First-principles data

formula & symmetry & case & theory & remark & work function [eV] \\
\hline
CrNi5 (110) surface & P4/mmm, no. 123 & 6.9 Å film & optB86b-vdW & doubtful & 5.00 \\
BaScSi (100) surface & P4/nmm, no. 129 & 9.5 Å film & MGGAC & - & 2.95 \\
AlCo2Ti (100) surface & Imm2, no. 44 & 9.2 Å film & hybrid DFT (HSE06) & doubtful: a missing or small moment may come from starting with too little spin, or none & 4.44 \\
InNi8 (110) surface & I4/mmm, no. 139 & 10.7 Å film & DFT (LDA) & - & 4.86 \\